compound & system & theory & remark & result \\
\hline
SiBr4 + AlI3 → SiBr3I + AlBrI2 (gas-phase ligand exchange) & - & transition-state theory with Eckart tunneling on ωB97M-V//ωB97X-D3(BJ) & not checked against measurements & log10 of the reaction probability per collision (100 °C, high-pressure limit) -15.9; log10 of the reaction probability per collision (200 °C, high-pressure limit) -13.8; log10 of the reaction probability per collision (300 °C, high-pressure limit) -12.5; log10 of the reaction probability per collision (400 °C, high-pressure limit) -11.5 \\
the gas-phase ligand exchange GeCl3CH3 + Al(CH3)3 → GeCl2(CH3)2 + Al(CH3)2Cl & - & transition-state theory with Eckart tunneling on ωB97M-V//ωB97X-D3(BJ) & not checked against measurements & log10 of the reaction probability per collision (100 °C, high-pressure limit) -14.1; log10 of the reaction probability per collision (200 °C, high-pressure limit) -12.4; log10 of the reaction probability per collision (300 °C, high-pressure limit) -11.3; log10 of the reaction probability per collision (400 °C, high-pressure limit) -10.5 \\
the gas-phase insertion TaH3Cp2 + SiHCl → TaH2(SiH2Cl)Cp2 & - & transition-state theory with Eckart tunneling on ωB97M-V//ωB97X-D3(BJ) & this method missed its lab check on rates; in ωB97M-V at 300 °C it's limited by collisions, so only an upper bound; overstated, as the saddle lies below the reactants; may be far slower at low pressure & log10 of the reaction probability per collision (100 °C, high-pressure limit) 0.0; log10 of the reaction probability per collision (200 °C, high-pressure limit) 0.0; log10 of the reaction probability per collision (300 °C, high-pressure limit) 0.0; log10 of the reaction probability per collision (400 °C, high-pressure limit) -0.1 \\
the gas-phase protolysis Sc(Me-amd)Cp2 + N2H4 → Sc(NH2NH)Cp2 + HMe-amd & HMe-amd: N,N'-dimethylacetamidine, Me-amd: N,N'-dimethylacetamidinate & transition-state theory with Eckart tunneling on ωB97M-V//ωB97X-D3(BJ) & this method missed its lab check on rates; overstated, as the saddle lies below the reactants & log10 of the reaction probability per collision (100 °C, high-pressure limit) -8.9; log10 of the reaction probability per collision (200 °C, high-pressure limit) -6.9; log10 of the reaction probability per collision (300 °C, high-pressure limit) -6.3; log10 of the reaction probability per collision (400 °C, high-pressure limit) -6.3 \\
protonolysis reaction BCl2CH3(g) + HCl(g) → BCl3(g) + CH4(g) & - & transition-state theory with Eckart tunneling on ωB97M-V//ωB97X-D3(BJ) & this method missed its lab check on rates & log10 of the reaction probability per collision (100 °C, high-pressure limit) -22.6; log10 of the reaction probability per collision (200 °C, high-pressure limit) -18.7; log10 of the reaction probability per collision (300 °C, high-pressure limit) -16.2; log10 of the reaction probability per collision (400 °C, high-pressure limit) -14.3 \\
the gas-phase protolysis RhCl(CO)2 + CH3C(O)OH → Rh(CH3C(O)O)(CO)2 + HCl & - & transition-state theory with Eckart tunneling on ωB97M-V//ωB97X-D3(BJ) & this method missed its lab check on rates; overstated, as the saddle lies below the reactants & log10 of the reaction probability per collision (100 °C, high-pressure limit) -2.6; log10 of the reaction probability per collision (200 °C, high-pressure limit) -3.3; log10 of the reaction probability per collision (300 °C, high-pressure limit) -3.8; log10 of the reaction probability per collision (400 °C, high-pressure limit) -4.1 \\
vapor-phase addition of N2H4 to the molybdenum complex Mo((CH3)3CN)2(N(CH3)2)2 to form Mo((CH3)3CNH)((CH3)3CN)(N(CH3)2)2(NH2NH) & - & transition-state theory with Eckart tunneling on ωB97M-V//ωB97X-D3(BJ) & not checked against measurements; may be far slower at low pressure & log10 of the reaction probability per collision (100 °C, high-pressure limit) -20.3; log10 of the reaction probability per collision (200 °C, high-pressure limit) -17.6; log10 of the reaction probability per collision (300 °C, high-pressure limit) -15.7; log10 of the reaction probability per collision (400 °C, high-pressure limit) -14.3 \\
protonolysis reaction W(NH2)2F4(g) + NH3(g) → W(NH2)3F3(g) + HF(g) & - & transition-state theory with Eckart tunneling on ωB97M-V//ωB97X-D3(BJ) & this method missed its lab check on rates & log10 of the reaction probability per collision (100 °C, high-pressure limit) -15.7; log10 of the reaction probability per collision (200 °C, high-pressure limit) -13.5; log10 of the reaction probability per collision (300 °C, high-pressure limit) -12.1; log10 of the reaction probability per collision (400 °C, high-pressure limit) -11.1 \\
the gas-phase silylation Co(acac)2 + SiH2Cl2 → Co(SiHCl2)(acac) + Hacac & Hacac: acetylacetone (enol), acac: acetylacetonate & transition-state theory with Eckart tunneling on ωB97M-V//ωB97X-D3(BJ) & not checked against measurements & log10 of the reaction probability per collision (100 °C, high-pressure limit) -25.6; log10 of the reaction probability per collision (200 °C, high-pressure limit) -21.3; log10 of the reaction probability per collision (300 °C, high-pressure limit) -18.5; log10 of the reaction probability per collision (400 °C, high-pressure limit) -16.5 \\
the gas-phase abstraction Si(CH3)4 + CF3 → Si(CH2)(CH3)3 + CHF3 & - & transition-state theory with Eckart tunneling on ωB97M-V//ωB97X-D3(BJ) & - & log10 of the reaction probability per collision (100 °C, high-pressure limit) -7.5; log10 of the reaction probability per collision (200 °C, high-pressure limit) -6.9; log10 of the reaction probability per collision (300 °C, high-pressure limit) -6.4; log10 of the reaction probability per collision (400 °C, high-pressure limit) -6.1 \\
ScBr3 + SiCl4 → ScBr2Cl + SiBrCl3 (gas-phase ligand exchange) & - & transition-state theory with Eckart tunneling on ωB97M-V//ωB97X-D3(BJ) & not checked against measurements & log10 of the reaction probability per collision (100 °C, high-pressure limit) -11.6; log10 of the reaction probability per collision (200 °C, high-pressure limit) -10.3; log10 of the reaction probability per collision (300 °C, high-pressure limit) -9.4; log10 of the reaction probability per collision (400 °C, high-pressure limit) -8.8 \\
protonolysis reaction Sn(CH3)2(OH)2(g) + H2O(g) → Sn(CH3)(OH)3(g) + CH4(g) & - & transition-state theory with Eckart tunneling on ωB97M-V//ωB97X-D3(BJ) & this method missed its lab check on rates & log10 of the reaction probability per collision (100 °C, high-pressure limit) -22.3; log10 of the reaction probability per collision (200 °C, high-pressure limit) -18.8; log10 of the reaction probability per collision (300 °C, high-pressure limit) -16.4; log10 of the reaction probability per collision (400 °C, high-pressure limit) -14.7 \\
protonolysis reaction TiFI3(g) + HF(g) → TiF2I2(g) + HI(g) & - & transition-state theory with Eckart tunneling on ωB97M-V//ωB97X-D3(BJ) & this method missed its lab check on rates & log10 of the reaction probability per collision (100 °C, high-pressure limit) -7.9; log10 of the reaction probability per collision (200 °C, high-pressure limit) -6.9; log10 of the reaction probability per collision (300 °C, high-pressure limit) -6.3; log10 of the reaction probability per collision (400 °C, high-pressure limit) -5.8 \\
the gas-phase oxidative addition IrCl3 + N2H4 → Ir(NH2)2Cl3 & - & transition-state theory with Eckart tunneling on ωB97M-V//ωB97X-D3(BJ) & this method missed its lab check on rates; needs a change of spin, so may be far slower; overstated, as the saddle lies below the reactants; may be far slower at low pressure; strong spin-orbit coupling is left out & log10 of the reaction probability per collision (100 °C, triplet path, high-pressure limit) -1.7; log10 of the reaction probability per collision (200 °C, triplet path, high-pressure limit) -2.5; log10 of the reaction probability per collision (300 °C, triplet path, high-pressure limit) -3.1; log10 of the reaction probability per collision (400 °C, triplet path, high-pressure limit) -3.4 \\
NbBr5 + SiHCl3 → Nb(SiCl3)Br4 + HBr (silylation, gas phase) & - & transition-state theory with Eckart tunneling on ωB97M-V//ωB97X-D3(BJ) & not checked against measurements & log10 of the reaction probability per collision (100 °C, high-pressure limit) -23.4; log10 of the reaction probability per collision (200 °C, high-pressure limit) -19.8; log10 of the reaction probability per collision (300 °C, high-pressure limit) -17.5; log10 of the reaction probability per collision (400 °C, high-pressure limit) -15.8 \\